DFT results

crystal  symmetry  case  functional  remark  defect formation energy [eV]
FePtCu2  I-4m2  neutral Fe vacancy, 32-atom cell, from the pure elements  r2SCAN+rVV10  doubtful: it includes the strain energy of another functional's geometry  1.15
InAl7PAs7  Cm, #8  neutral phosphorus-on-arsenic antisite (site 2 of 5), 32-atom host supercell, chemical potentials taken from the elemental phases  r²SCAN  -  -0.15
La2Pt4SnSi3  P-4m2, #115  neutral lanthanum-on-platinum antisite (site 1 of 3), 30-atom host supercell, chemical potentials taken from the elemental phases  PET-MAD-S 1.6 (machine-learned potential)  -  2.68
KRhTe2  R-3m, #166  neutral tellurium-on-rhodium antisite, 28-atom host supercell, chemical potentials taken from the elemental phases  HSE  doubtful: it includes the strain energy of another functional's geometry  2.99